Within TM, Ga3N2P in No. 156 is found to have a DOS within ~0.4 eV of EF of 0.062 states/eV per atom.
Mg_Ca (17-fold site) in CaSi3 in No. 139 (substituted fraction x = 1/16) was studied in HSE06, where its DOS within ~0.4 eV of EF equals 0.288 states/eV per atom.
Within OFR2, Co3Tl2O8 in No. 12 is found to have a DOS within ~0.4 eV of EF of 0.642 states/eV per atom, a spin polarization ratio near the Fermi energy of -27.50 % and a maximum local spin moment of 0.312 μB.
Within BEEF-vdW, Cr_Fe in FeCo2NiB4 in No. 6 (substituted fraction x = 1/4) is found to have a DOS within ~0.4 eV of EF of 0.472 states/eV per atom.
Si_Al in Zn7Al in No. 225 (substituted fraction x = 1/4) was studied in EV93, where its DOS within ~0.4 eV of EF equals 0.306 states/eV per atom.
Within rVV10, neutral V_Te (site 1 of 2) in Hf3SSe3Te2 in No. 156 (cell size N_atoms = 36) is found to have a DOS within ~0.4 eV of EF of 0.315 states/eV per atom.
Within PBEsol, Ag_Ni in PtNi2Cu5 in No. 55 (substituted fraction x = 1/8) is found to have a DOS within ~0.4 eV of EF of 0.773 states/eV per atom.
Al_Fe in Ta4FeCu in No. 124 (substituted fraction x = 1/4) was studied in MS-B86bl, where its DOS within ~0.4 eV of EF equals 0.977 states/eV per atom.
Within HSE06, neutral V_Al (next to 6 Al, 7 Cu and 1 Ti) in TiCu7Al5 in No. 5 (cell size N_atoms = 26) is found to have a DOS within ~0.4 eV of EF of 0.334 states/eV per atom.
Within r2SCAN, Ir3Ru in No. 69 is found to have a DOS within ~0.4 eV of EF of 0.895 states/eV per atom.
Co3Al3Si4 in No. 229 was studied in r2SCAN-L, where its DOS within ~0.4 eV of EF equals 0.294 states/eV per atom.
Neutral V_Ag (site 3 of 3) in Ca2Ag4ZnGa3 in No. 115 (cell size N_atoms = 30) was studied in HISS, where its DOS within ~0.4 eV of EF equals 0.378 states/eV per atom.
HfZrPd12In2 in No. 139 was studied in AM05, where its DOS within ~0.4 eV of EF equals 0.469 states/eV per atom.
Neutral Nb_Hg in Hg2NbF6 in No. 162 (cell size N_atoms = 27) was studied in HSE06, where its DOS within ~0.4 eV of EF equals 0.169 states/eV per atom.
Sn_Ge in Y4Ir7Ge6 in No. 229 (doped with 16.7% tin) was studied in BLYP, where its DOS within ~0.4 eV of EF equals 0.396 states/eV per atom.
Bi_As in Hf2Ni9As in No. 123 (substituted fraction x = 1/4) was studied in r2SCAN+SOC, where its DOS within ~0.4 eV of EF equals 0.430 states/eV per atom.
Within PBEsol, HfZr3Ti4N4 in Pm is found to have a DOS within ~0.4 eV of EF of 0.533 states/eV per atom.
Neutral Sn_Rh in BaRhIrSn2 in No. 129 (cell size N_atoms = 30) was studied in PBEsol, where its DOS within ~0.4 eV of EF equals 0.640 states/eV per atom.
Ti2NbAl9 in No. 139 was studied in PBEsol, where its DOS within ~0.4 eV of EF equals 0.359 states/eV per atom.
Neutral Pt_Pd (site 1 of 3) in Pt3Pd5 in No. 166 (cell size N_atoms = 32) was studied in r2SCAN, where its DOS within ~0.4 eV of EF equals 1.563 states/eV per atom.
Within LDA, neutral Sc_Zr in MgScZr in No. 129 (cell size N_atoms = 24) is found to have a DOS within ~0.4 eV of EF of 1.025 states/eV per atom.
Cl_O (site 6 of 8) in Hf2WTiO8 in No. 6 (substituted fraction x = 1/16) was studied in HSE06 (remark: doubtful), where its DOS within ~0.4 eV of EF equals 0.034 states/eV per atom, its spin polarization ratio near the Fermi energy equals 99.41 % and its total spin magnetic moment of the cell equals 5 μB.
InNiGe in No. 216 was studied in r2SCAN+rVV10, where its DOS within ~0.4 eV of EF equals 0.363 states/eV per atom.
Neutral V_Sr in Sr2Au3Zn4Al in No. 115 (cell size N_atoms = 30) was studied in r2SCAN, where its DOS within ~0.4 eV of EF equals 0.394 states/eV per atom.